Crystal, Space group, Functional, Computed minimum direct energy gap less the fundamental gap with the dielectric-dependent range-separated hybrid DD-RSH-CAM [eV]
trigonal GaO3Sn, P-31m, DD-RSH-CAM with spin-orbit coupling, 0.01
tetragonal zinc cyanamide, I-42d, DD-RSH-CAM with spin-orbit coupling, 0.43
orthorhombic Al2CaSe4, Cccm, DD-RSH-CAM with spin-orbit coupling, 0.17
stannite Cu2ZnSiTe4, I-42m, DD-RSH-CAM with spin-orbit coupling, 0.07